Simulation summary

Calculations on B substituting for C at the C-core Lomer edge dislocation in cubic SiC (F-43m, no. 216) (Burgers vector 1/2⟨110⟩, line along ⟨110⟩, glide plane (001), core structure: 5/7 ring, one defect per 12.3 Å of line) with dielectric-dependent r2SCAN hybrid on r2SCAN geometries (remark: the same calculation in r2SCAN missed its lab check in Si; the crystal between the cell's cores is strongly sheared) yield a binding energy to the dislocation (positive = attractive) for a mid-gap Fermi level, charge state 0 at the core and -1 in the bulk of 1.08 eV.
With dielectric-dependent r2SCAN hybrid on r2SCAN geometries, we obtain for carbon interstitial at the Lomer edge dislocation in cubic C (Fd-3m, no. 227) (Burgers vector 1/2⟨110⟩, line along ⟨110⟩, glide plane (001), core structure: 5/7 ring, one defect per 10.1 Å of line) (remark: the same calculation in r2SCAN missed its lab check in Si; the crystal between the cell's cores is strongly sheared) a binding energy to the dislocation in charge state 0 (positive = attractive) of 6.31 eV.
With HSE06 on r2SCAN geometries, we obtain for Cu_Al at the Al core of the 30° Shockley partial dislocation in cubic AlAs (F-43m, no. 216) (Burgers vector 1/6⟨112⟩, line along ⟨110⟩, glide plane (111), core structure: glide set, with its core atoms paired along the line, one defect per 16.1 Å of line) (remark: the same calculation in r2SCAN missed its lab check in Si) a binding energy to the dislocation (positive = attractive) for a mid-gap Fermi level, charge state 0 at the core and -1 in the bulk of 1.57 eV and a binding energy to the dislocation in charge state 0 (positive = attractive) of 2.14 eV.
Calculations on gold interstitial at the 90° Shockley partial in cubic Si (Fd-3m, no. 227) (Burgers vector 1/6⟨112⟩, line along ⟨110⟩, glide plane (111), core structure: glide set, with the single-period reconstruction, one defect per 15.4 Å of line) with HSE06 on r2SCAN geometries (remark: the same calculation in r2SCAN missed its lab check; the clean core has a lower form, which was corrected for) yield a defect–dislocation interaction energy, attraction counted as positive, Fermi energy 0.1 eV above the valence band edge of 1.50 eV and a defect–dislocation interaction energy, attraction counted as positive, Fermi energy 0.98 eV above the valence band edge of 2.10 eV.
With HSE06 on r2SCAN geometries, we obtain for Ni substituting for Ga at the Ga core of an intrinsic (vacancy-type) Frank partial in cubic GaAs (F-43m, no. 216) (Burgers vector b = 1/3⟨111⟩, dislocation line ∥ ⟨110⟩, stacking fault plane (111), most stable core found, defect spacing along the line 16.0 Å) (remark: the same calculation in r2SCAN missed its lab check in Si) a binding energy to the dislocation (positive = attractive) for a mid-gap Fermi level, charge state 0 at the core and -1 in the bulk of 0.57 eV, a binding energy to the dislocation in charge state 0 (positive = attractive) of 1.14 eV and a binding energy to the dislocation in charge state -1 (positive = attractive) of 0.43 eV.
With HSE06 on r2SCAN geometries, we obtain for Ga-site Sc at a full basal ⟨a⟩ screw dislocation in hexagonal GaN (P6_3mc, no. 186) (Burgers vector 1/3⟨11-20⟩, line along ⟨11-20⟩, core structure: shuffle set, in the middle of a six-membered ring, one defect per 12.7 Å of line) (remark: the same calculation in r2SCAN missed its lab check in Si) a defect–dislocation interaction energy, attraction counted as positive, Fermi energy 0.16 eV above the valence band edge of 0.99 eV and a defect–dislocation interaction energy, attraction counted as positive, Fermi energy 2.98 eV above the valence band edge of 0.99 eV.
Calculations on substitutional N on the P site at the In-core 30° Shockley partial in cubic InP (F-43m, no. 216) (Burgers vector 1/6⟨112⟩, line along ⟨110⟩, glide plane (111), core structure: glide set, with its core atoms paired along the line, one defect per 16.7 Å of line) with DFT (r2SCAN) (remark: this method missed its lab check in Si) yield a binding energy to the dislocation in charge state 0 (positive = attractive) of 0.35 eV.
With r2SCAN on RPBE geometries, we obtain for Ta on Fe's site at the 1/2⟨111⟩ screw dislocation in Fe (Im-3m) (Burgers vector 1/2⟨111⟩, line along ⟨111⟩, one defect per 7.4 Å of line) (remark: this method missed its lab check; relaxed with another moment than this method's; functionals differ widely in iron) a segregation energy to the dislocation, sign chosen so that positive means attraction of 0.01 eV.